Within r²SCAN, AuPd4Te (Cmmm, orthorhombic) is found to have an EFG tensor eigenvalue Vzz for Au of -10.8 ×10²¹ V/m², a η of the EFG at Au of 0.14, a magnitude of e²qQ/h at the Au site of 143 MHz, a highest NQR transition frequency for Au of 71.8 MHz and a η of the EFG at Te of 0.79.
Within r²SCAN, IrRh2Mg (Cmmm, orthorhombic) is found to have an EFG tensor eigenvalue Vzz for Ir of 5.37 ×10²¹ V/m², a η of the EFG at Ir of 0.71, a magnitude of e²qQ/h at the Ir site of 106 MHz and a highest NQR transition frequency for Ir of 57.2 MHz.
Within r²SCAN, Cu4PtSc5 (P4/mmm, tetragonal) is found to have an EFG tensor eigenvalue Vzz for Pt of -7.81 ×10²¹ V/m² and a η of the EFG at Pt of 0.00.
PtIrRhNb (Pmmm, orthorhombic) was studied in r²SCAN, where its EFG tensor eigenvalue Vzz for Ir equals -3.90 ×10²¹ V/m², its η of the EFG at Ir equals 0.64, its magnitude of e²qQ/h at the Ir site equals 76.9 MHz, its highest NQR transition frequency for Ir equals 41.0 MHz, its EFG tensor eigenvalue Vzz for Pt equals 3.16 ×10²¹ V/m² and its η of the EFG at Pt equals 0.58.
Within r²SCAN, Pt5PbSi (P4/mmm) is found to have an EFG tensor eigenvalue Vzz for Si of 0.39 ×10²¹ V/m².
Ni3Au2In2 (R-3m) was studied in r²SCAN, where its EFG tensor eigenvalue Vzz for Au equals -9.54 ×10²¹ V/m², its η of the EFG at Au equals 0.00, its magnitude of e²qQ/h at the Au site equals 126 MHz and its highest NQR transition frequency for Au equals 63.1 MHz.
Within r²SCAN, Pt2Ni13 (P-1, triclinic) is found to have an EFG tensor eigenvalue Vzz for Pt of 9.22 ×10²¹ V/m² and a η of the EFG at Pt of 0.26.
Within r²SCAN, AuRhTaTi (P4mm, tetragonal) is found to have an EFG tensor eigenvalue Vzz for Au of -23.3 ×10²¹ V/m² and a η of the EFG at Au of 0.00.
In2PtNi3Y2 (P3m1, trigonal) was studied in r²SCAN, where its EFG tensor eigenvalue Vzz for Pt equals -9.60 ×10²¹ V/m² and its η of the EFG at Pt equals 0.00.
ZnAuBaGe2 (I-4m2, tetragonal) was studied in r²SCAN, where its EFG tensor eigenvalue Vzz for Au equals -7.52 ×10²¹ V/m² and its η of the EFG at Au equals 0.00.
Within r²SCAN, PtYB4 (I4/mmm, tetragonal) is found to have an EFG tensor eigenvalue Vzz for Pt of 6.42 ×10²¹ V/m² and a η of the EFG at Pt of 0.19.
HgBa2AsP (Cmc21, orthorhombic) was studied in r2SCAN+rVV10, where its EFG tensor eigenvalue Vzz for Hg equals -17.3 ×10²¹ V/m², its η of the EFG at Hg equals 0.94, its magnitude of e²qQ/h at the Hg site equals 162 MHz and its highest NQR transition frequency for Hg equals 92.0 MHz.
Within r²SCAN, SrPt4Si4 (I4/m) is found to have an EFG tensor eigenvalue Vzz for Pt of 29.7 ×10²¹ V/m² and a η of the EFG at Pt of 0.26.
In2Y2Ca (P4/mbm, tetragonal) was studied in r²SCAN, where its EFG tensor eigenvalue Vzz for In equals -9.06 ×10²¹ V/m², its η of the EFG at In equals 0.59, its magnitude of e²qQ/h at the In site equals 169 MHz and its highest NQR transition frequency for In equals 27.4 MHz.
OsCd3Na3O8 (R-3m, rhombohedral) was studied in r²SCAN, where its EFG tensor eigenvalue Vzz for Os equals 14.8 ×10²¹ V/m², its η of the EFG at Os equals 0.00, its magnitude of e²qQ/h at the Os site equals 308 MHz and its highest NQR transition frequency for Os equals 154 MHz.
Within r2SCAN+rVV10, HgCu2GeTeSe3 (Cm, monoclinic) is found to have an EFG tensor eigenvalue Vzz for Hg of 7.79 ×10²¹ V/m² and a η of the EFG at Hg of 0.83.